Task: estimate the r²SCAN result for hexagonal BaAg4Cd [P-6m2].
Answer: average volume per atom 23.4 A^3/atom

Task: estimate the r2SCAN+rVV10 result for triclinic CuW3TeI5 [P-1].
Answer: average volume per atom 30.3 A^3/atom